Relaxed structures from a DFT study of SiH2CH3 adsorbed on Si-terminated Mo3Si(110) precovered with 8.9 Cl per nm²

They can include metastable forms and reference structures, such as a clean host or a free molecule. Learned potentials proposed many of the starting structures, and made any amorphous part.

A slab (CCl12H5Mo48Si25), relaxed in rev-vdW-DF2 with the first 32 atoms held:
91
Lattice="11.9807 0 0 -3.9936 11.2955 0 0 0 25" pbc="T T F"
Si 5.99 0 6
Si 9.984 1.412 6
Si 1.997 2.824 6
Si 5.99 4.236 6
Si -1.997 5.648 6
Si 1.997 7.06 6
Si 5.99 8.472 6
Si -1.997 9.884 6
Mo 0.499 0.706 6.865
Mo 3.494 0.706 6.865
Mo -0.499 3.53 6.865
Mo 8.486 3.53 6.865
Mo 4.493 6.354 6.865
Mo 7.488 6.354 6.865
Mo 0.499 9.178 6.865
Mo 3.494 9.178 6.865
Mo 7.987 0.706 7.729
Mo 5.99 2.118 7.729
Mo 3.994 3.53 7.729
Mo 1.997 4.942 7.729
Mo 0 6.354 7.729
Mo -1.997 7.766 7.729
Mo 7.987 9.178 7.729
Mo 5.99 10.589 7.729
Mo 1.498 2.118 8.594
Mo 10.483 2.118 8.594
Mo 6.489 4.942 8.594
Mo 9.485 4.942 8.594
Mo 2.496 7.766 8.594
Mo 5.491 7.766 8.594
Mo -1.498 10.589 8.594
Mo 1.498 10.589 8.594
Si 4.014 1.435 9.419
Si 0.007 4.266 9.421
Si 4.03 5.63 9.411
Si 8.006 7.067 9.418
Si -0.039 8.454 9.41
Si 3.991 9.903 9.416
Si 7.981 11.279 9.427
Si 7.972 2.809 9.456
Mo 2.586 3.62 10.323
Mo 1.46 6.312 10.322
Mo 6.517 9.247 10.312
Mo 9.442 0.659 10.394
Mo 6.525 0.766 10.406
Mo -1.444 6.424 10.4
Mo -2.572 9.101 10.377
Mo 5.495 3.424 10.462
Mo 0.029 2.143 11.043
Mo 2.005 0.72 11.086
Mo 9.998 3.524 11.107
Mo 8.015 4.941 11.096
Mo 6.015 6.403 11.087
Mo 3.991 7.781 11.094
Mo 1.971 9.139 11.093
Mo -0.03 10.567 11.086
Mo 0.474 4.882 12.021
Mo 3.628 5.215 12.001
Mo 4.326 10.468 12.033
Mo 7.525 10.709 12.084
Mo 4.326 1.869 12.161
Mo 7.7 2.11 12.184
Mo 8.254 7.509 12.159
Mo -0.356 7.96 12.152
Si 1.969 2.809 12.611
Si 6.023 4.385 12.746
Si -2.003 9.915 12.692
Si 10.309 1.583 12.839
Si 9.984 5.528 12.762
Si 5.924 8.547 12.786
Si 1.765 11.057 12.811
Si 2.02 7.07 12.853
H 7.448 10.853 13.988
Cl 8.197 0.527 14.066
Cl 7.292 3.53 14.305
Cl 4.654 5.245 14.299
Cl 1.393 3.901 14.37
Cl 4.313 2.076 14.492
Cl 8.028 7.129 14.454
Cl -0.657 8.077 14.481
Si -3.13 10.445 14.649
Cl -1.7 5.113 14.777
Cl 5.323 8.672 14.806
Cl 1.572 10.495 14.813
Cl 10.709 1.981 14.879
Cl 2.312 7.21 14.926
H 1.757 1.443 15.246
H 8.428 9.306 15.491
C 1.542 0.494 15.742
H 2.481 0.104 16.169
H 0.827 0.669 16.559

A slab (CCl12H5Mo48Si25), relaxed in rev-vdW-DF2 with the first 32 atoms held:
91
Lattice="11.9807 0 0 -3.9936 11.2955 0 0 0 25" pbc="T T F"
Si 5.99 0 6
Si 9.984 1.412 6
Si 1.997 2.824 6
Si 5.99 4.236 6
Si -1.997 5.648 6
Si 1.997 7.06 6
Si 5.99 8.472 6
Si -1.997 9.884 6
Mo 0.499 0.706 6.865
Mo 3.494 0.706 6.865
Mo -0.499 3.53 6.865
Mo 8.486 3.53 6.865
Mo 4.493 6.354 6.865
Mo 7.488 6.354 6.865
Mo 0.499 9.178 6.865
Mo 3.494 9.178 6.865
Mo 7.987 0.706 7.729
Mo 5.99 2.118 7.729
Mo 3.994 3.53 7.729
Mo 1.997 4.942 7.729
Mo 0 6.354 7.729
Mo -1.997 7.766 7.729
Mo 7.987 9.178 7.729
Mo 5.99 10.589 7.729
Mo 1.498 2.118 8.594
Mo 10.483 2.118 8.594
Mo 6.489 4.942 8.594
Mo 9.485 4.942 8.594
Mo 2.496 7.766 8.594
Mo 5.491 7.766 8.594
Mo -1.498 10.589 8.594
Mo 1.498 10.589 8.594
Si 4.01 1.435 9.421
Si 7.956 2.833 9.396
Si 8.019 7.053 9.417
Si -0.022 8.444 9.417
Si 4.001 9.905 9.419
Si 7.973 11.269 9.422
Si 0.009 4.253 9.457
Si 3.988 5.631 9.458
Mo 9.46 0.644 10.313
Mo 6.535 0.803 10.329
Mo -2.545 9.102 10.336
Mo 6.519 9.239 10.321
Mo 2.529 3.592 10.411
Mo 1.467 6.298 10.416
Mo 5.386 3.476 10.452
Mo -1.407 6.398 10.453
Mo 7.973 4.933 11.046
Mo 1.988 0.68 11.051
Mo -0.031 2.088 11.099
Mo 9.981 3.484 11.088
Mo 5.99 6.394 11.097
Mo 4.02 7.789 11.105
Mo 2.001 9.192 11.051
Mo -0.005 10.58 11.109
Mo 7.715 2.295 12.01
Mo 8.261 7.632 12.027
Mo 4.46 10.503 12.027
Mo 7.53 10.69 12.099
Mo 4.292 1.861 12.175
Mo 0.537 4.754 12.153
Mo 3.457 5.134 12.167
Mo -0.305 7.964 12.158
Si 1.997 11.247 12.623
Si 6.174 4.245 12.723
Si 9.772 5.609 12.721
Si -1.994 9.881 12.666
Si 1.845 2.479 12.805
Si 2.159 7.425 12.849
Si 9.985 1.333 12.864
Si 5.975 8.565 12.86
Cl 1.993 4.946 14.11
H 7.699 10.884 14.109
Cl -1.052 4.601 14.232
Cl 7.405 3.116 14.334
Cl 5.045 5.212 14.271
Cl 8.473 6.536 14.313
Cl 3.136 10.933 14.395
Cl 4.446 1.855 14.524
Cl -0.53 7.883 14.508
Si -3.055 10.081 14.709
Cl 1.253 2.128 14.785
Cl 2.588 7.798 14.861
Cl 10.027 1.479 14.988
Cl 5.726 8.396 14.952
H 8.283 8.841 15.172
H 2.707 0.125 15.922
C -2.141 10.79 16.186
H -1.787 9.899 16.73
H 1.168 0.056 16.837

A slab (CCl12H5Mo48Si25), relaxed in rev-vdW-DF2 with the first 32 atoms held:
91
Lattice="11.9807 0 0 -3.9936 11.2955 0 0 0 25" pbc="T T F"
Si 5.99 0 6
Si 9.984 1.412 6
Si 1.997 2.824 6
Si 5.99 4.236 6
Si -1.997 5.648 6
Si 1.997 7.06 6
Si 5.99 8.472 6
Si -1.997 9.884 6
Mo 0.499 0.706 6.865
Mo 3.494 0.706 6.865
Mo -0.499 3.53 6.865
Mo 8.486 3.53 6.865
Mo 4.493 6.354 6.865
Mo 7.488 6.354 6.865
Mo 0.499 9.178 6.865
Mo 3.494 9.178 6.865
Mo 7.987 0.706 7.729
Mo 5.99 2.118 7.729
Mo 3.994 3.53 7.729
Mo 1.997 4.942 7.729
Mo 0 6.354 7.729
Mo -1.997 7.766 7.729
Mo 7.987 9.178 7.729
Mo 5.99 10.589 7.729
Mo 1.498 2.118 8.594
Mo 10.483 2.118 8.594
Mo 6.489 4.942 8.594
Mo 9.485 4.942 8.594
Mo 2.496 7.766 8.594
Mo 5.491 7.766 8.594
Mo -1.498 10.589 8.594
Mo 1.498 10.589 8.594
Si 4.01 1.445 9.414
Si 7.955 2.856 9.41
Si 0.019 4.243 9.421
Si 8.008 7.072 9.41
Si -0.027 8.458 9.427
Si 4.009 9.908 9.417
Si 7.992 11.267 9.417
Si 3.993 5.631 9.463
Mo 9.455 0.657 10.307
Mo 6.542 0.821 10.329
Mo 6.519 9.234 10.324
Mo 2.543 3.591 10.415
Mo 1.479 6.301 10.399
Mo -1.428 6.388 10.369
Mo -2.549 9.093 10.414
Mo 5.397 3.493 10.466
Mo 2.016 9.212 11.034
Mo 1.999 0.689 11.08
Mo -0.022 2.096 11.099
Mo 9.996 3.516 11.104
Mo 8.024 4.982 11.093
Mo 5.992 6.4 11.113
Mo 4.009 7.792 11.119
Mo 0.016 10.611 11.068
Mo 7.724 2.321 12.005
Mo -0.329 7.904 12.027
Mo 4.461 10.534 12.021
Mo 7.517 10.729 12.022
Mo 0.465 4.762 12.053
Mo 8.301 7.503 12.126
Mo 4.309 1.862 12.163
Mo 3.454 5.145 12.178
Si 1.995 11.247 12.613
Si 6.152 4.295 12.74
Si -1.989 9.977 12.728
Si 1.859 2.524 12.818
Si -1.927 5.614 12.793
Si 2.084 7.431 12.84
Si 5.931 8.519 12.811
Si 9.991 1.372 12.851
Cl 1.81 5.087 14.063
Cl 7.36 3.146 14.318
Cl 4.955 5.19 14.32
Cl -0.68 9.099 14.283
Cl -3.509 10.522 14.316
Cl 3.169 10.996 14.372
Cl 4.495 1.774 14.497
Cl 8.366 7.342 14.477
Cl 1.429 2.216 14.841
Cl 2.326 7.935 14.874
Cl 5.552 8.597 14.874
Cl 10.096 1.482 14.955
H -0.618 3.976 15.055
Si -1.556 5.129 15.133
H 9.126 4.654 15.681
H 0.151 6.807 15.913
C -0.809 6.416 16.271
H -1.491 7.253 16.459
H -0.625 5.891 17.224

A slab (CCl12H5Mo48Si25), relaxed in rev-vdW-DF2 with the first 32 atoms held:
91
Lattice="11.9807 0 0 -3.9936 11.2955 0 0 0 25" pbc="T T F"
Si 5.99 0 6
Si 9.984 1.412 6
Si 1.997 2.824 6
Si 5.99 4.236 6
Si -1.997 5.648 6
Si 1.997 7.06 6
Si 5.99 8.472 6
Si -1.997 9.884 6
Mo 0.499 0.706 6.865
Mo 3.494 0.706 6.865
Mo -0.499 3.53 6.865
Mo 8.486 3.53 6.865
Mo 4.493 6.354 6.865
Mo 7.488 6.354 6.865
Mo 0.499 9.178 6.865
Mo 3.494 9.178 6.865
Mo 7.987 0.706 7.729
Mo 5.99 2.118 7.729
Mo 3.994 3.53 7.729
Mo 1.997 4.942 7.729
Mo 0 6.354 7.729
Mo -1.997 7.766 7.729
Mo 7.987 9.178 7.729
Mo 5.99 10.589 7.729
Mo 1.498 2.118 8.594
Mo 10.483 2.118 8.594
Mo 6.489 4.942 8.594
Mo 9.485 4.942 8.594
Mo 2.496 7.766 8.594
Mo 5.491 7.766 8.594
Mo -1.498 10.589 8.594
Mo 1.498 10.589 8.594
Si 4.011 1.435 9.421
Si 7.956 2.833 9.396
Si 8.019 7.053 9.417
Si -0.022 8.444 9.417
Si 4.001 9.905 9.418
Si 7.973 11.269 9.422
Si 0.009 4.254 9.457
Si 3.988 5.631 9.458
Mo 9.46 0.644 10.313
Mo 6.535 0.803 10.329
Mo -2.544 9.102 10.337
Mo 6.519 9.239 10.32
Mo 2.529 3.592 10.41
Mo 1.467 6.298 10.417
Mo 5.386 3.477 10.452
Mo -1.408 6.398 10.453
Mo 7.973 4.933 11.046
Mo 1.987 0.68 11.051
Mo -0.031 2.089 11.098
Mo 9.981 3.485 11.088
Mo 5.99 6.394 11.097
Mo 4.021 7.789 11.105
Mo 2.001 9.193 11.051
Mo -0.006 10.58 11.108
Mo 7.715 2.295 12.009
Mo 8.26 7.633 12.027
Mo 4.461 10.503 12.027
Mo 7.53 10.69 12.098
Mo 4.292 1.862 12.175
Mo 0.536 4.754 12.154
Mo 3.456 5.133 12.166
Mo -0.305 7.964 12.157
Si 1.996 11.247 12.623
Si 6.174 4.244 12.723
Si 9.772 5.609 12.721
Si -1.994 9.882 12.667
Si 1.845 2.48 12.805
Si 2.159 7.426 12.848
Si 9.985 1.333 12.863
Si 5.975 8.565 12.861
Cl 1.993 4.946 14.11
H 7.699 10.884 14.112
Cl -1.052 4.601 14.232
Cl 7.404 3.115 14.333
Cl 5.045 5.212 14.271
Cl 8.471 6.533 14.312
Cl 3.139 10.932 14.394
Cl 4.446 1.853 14.524
Cl -0.53 7.881 14.506
Si -3.057 10.08 14.71
Cl 1.254 2.127 14.785
Cl 2.588 7.797 14.86
Cl 10.026 1.48 14.988
Cl 5.726 8.396 14.952
H 8.287 8.837 15.171
H 2.697 0.13 15.933
C -2.149 10.789 16.191
H -1.793 9.899 16.735
H 1.155 0.05 16.841

A slab (CCl12H5Mo48Si25), relaxed in rev-vdW-DF2 with the first 32 atoms held:
91
Lattice="11.9807 0 0 -3.9936 11.2955 0 0 0 25" pbc="T T F"
Si 5.99 0 6
Si 9.984 1.412 6
Si 1.997 2.824 6
Si 5.99 4.236 6
Si -1.997 5.648 6
Si 1.997 7.06 6
Si 5.99 8.472 6
Si -1.997 9.884 6
Mo 0.499 0.706 6.865
Mo 3.494 0.706 6.865
Mo -0.499 3.53 6.865
Mo 8.486 3.53 6.865
Mo 4.493 6.354 6.865
Mo 7.488 6.354 6.865
Mo 0.499 9.178 6.865
Mo 3.494 9.178 6.865
Mo 7.987 0.706 7.729
Mo 5.99 2.118 7.729
Mo 3.994 3.53 7.729
Mo 1.997 4.942 7.729
Mo 0 6.354 7.729
Mo -1.997 7.766 7.729
Mo 7.987 9.178 7.729
Mo 5.99 10.589 7.729
Mo 1.498 2.118 8.594
Mo 10.483 2.118 8.594
Mo 6.489 4.942 8.594
Mo 9.485 4.942 8.594
Mo 2.496 7.766 8.594
Mo 5.491 7.766 8.594
Mo -1.498 10.589 8.594
Mo 1.498 10.589 8.594
Si 4.008 1.413 9.433
Si 7.974 2.82 9.405
Si 3.991 5.63 9.407
Si 8.037 7.055 9.434
Si -0.025 8.445 9.414
Si 3.981 9.914 9.395
Si 7.968 11.277 9.428
Si 0.014 4.255 9.45
Mo 9.412 0.622 10.34
Mo 6.53 9.226 10.315
Mo 6.524 0.826 10.37
Mo 5.428 3.446 10.391
Mo 2.541 3.566 10.397
Mo 1.46 6.28 10.369
Mo -2.536 9.124 10.383
Mo -1.401 6.39 10.462
Mo 1.987 9.176 11.045
Mo 1.989 0.667 11.095
Mo 0.008 2.102 11.072
Mo 9.995 3.522 11.078
Mo 7.954 4.913 11.086
Mo 5.989 6.376 11.088
Mo 4.019 7.784 11.064
Mo -0.035 10.562 11.142
Mo 3.561 5.134 12.013
Mo 8.294 7.638 12.037
Mo 4.363 10.357 12.01
Mo 7.506 10.645 12.047
Mo -0.302 7.97 12.15
Mo 4.336 1.905 12.182
Mo 7.676 2.413 12.153
Mo 0.584 4.762 12.166
Si 10.013 1.47 12.61
Si 1.958 11.234 12.628
Si 9.838 5.578 12.738
Si 5.991 4.366 12.757
Si 2.142 7.291 12.764
Si -2.086 9.906 12.844
Si 1.821 2.47 12.874
Si 5.991 8.496 12.854
Cl 2.293 4.587 14.037
Cl -0.936 4.547 14.26
Cl 8.609 6.548 14.301
Cl 3.127 10.692 14.346
Cl 10.49 0.388 14.376
Cl 4.521 1.899 14.51
Cl 7.87 2.531 14.495
Cl -0.341 7.751 14.474
Cl 5.684 4.928 14.745
Cl 1.277 1.897 14.829
Cl 2.744 7.48 14.761
Cl 5.903 8.369 14.961
Si -2.277 9.927 15.293
H 0.186 10.38 15.593
H -3.444 10.772 15.649
H -2.666 8.556 15.699
C -0.727 10.51 16.187
H 3.176 0.271 16.467
H -0.625 9.9 17.099

A slab (Cl12Mo48Si24), relaxed in rev-vdW-DF2 with the first 32 atoms held:
84
Lattice="11.9807 0 0 -3.9936 11.2955 0 0 0 25" pbc="T T F"
Si 5.99 0 6
Si 9.984 1.412 6
Si 1.997 2.824 6
Si 5.99 4.236 6
Si -1.997 5.648 6
Si 1.997 7.06 6
Si 5.99 8.472 6
Si -1.997 9.884 6
Mo 0.499 0.706 6.865
Mo 3.494 0.706 6.865
Mo -0.499 3.53 6.865
Mo 8.486 3.53 6.865
Mo 4.493 6.354 6.865
Mo 7.488 6.354 6.865
Mo 0.499 9.178 6.865
Mo 3.494 9.178 6.865
Mo 7.987 0.706 7.729
Mo 5.99 2.118 7.729
Mo 3.994 3.53 7.729
Mo 1.997 4.942 7.729
Mo 0 6.354 7.729
Mo -1.997 7.766 7.729
Mo 7.987 9.178 7.729
Mo 5.99 10.589 7.729
Mo 1.498 2.118 8.594
Mo 10.483 2.118 8.594
Mo 6.489 4.942 8.594
Mo 9.485 4.942 8.594
Mo 2.496 7.766 8.594
Mo 5.491 7.766 8.594
Mo -1.498 10.589 8.594
Mo 1.498 10.589 8.594
Si 4.009 1.444 9.419
Si 0.014 4.252 9.427
Si 4.03 5.628 9.415
Si 7.98 7.076 9.413
Si -0.025 8.473 9.438
Si 4.005 9.876 9.421
Si 7.984 11.274 9.416
Si 7.975 2.824 9.473
Mo 9.42 0.626 10.333
Mo 2.569 3.609 10.326
Mo 1.455 6.314 10.31
Mo -1.458 6.405 10.324
Mo 6.535 0.779 10.354
Mo -2.579 9.095 10.37
Mo 6.564 9.263 10.399
Mo 5.476 3.432 10.463
Mo 2.011 0.706 11.114
Mo 0.024 2.123 11.064
Mo 9.988 3.559 11.114
Mo 8.023 4.965 11.124
Mo 6.014 6.392 11.101
Mo 3.969 7.774 11.099
Mo 2.003 9.173 11.105
Mo 0.033 10.604 11.075
Mo 0.437 4.886 12.02
Mo 3.56 5.213 12.008
Mo -0.406 7.818 12.035
Mo 4.358 10.503 12.074
Mo 4.31 1.852 12.175
Mo 7.588 2.123 12.175
Mo 8.318 7.5 12.169
Mo 7.705 10.824 12.179
Si 10.114 1.485 12.586
Si 1.966 2.821 12.643
Si -1.915 9.905 12.648
Si 5.924 4.432 12.744
Si 5.9 8.424 12.724
Si -1.923 5.601 12.842
Si 1.914 11.177 12.813
Si 1.926 7.053 12.86
Cl 8.747 0.832 14.183
Cl 7.091 3.51 14.309
Cl 4.428 5.184 14.339
Cl 1.096 3.594 14.421
Cl -0.984 9.064 14.372
Cl 4.089 1.931 14.517
Cl 8.148 7.52 14.492
Cl 7.789 10.902 14.538
Cl 5.164 8.706 14.659
Cl 10.09 5.037 14.876
Cl 1.97 7.265 14.95
Cl 2.019 10.686 14.854
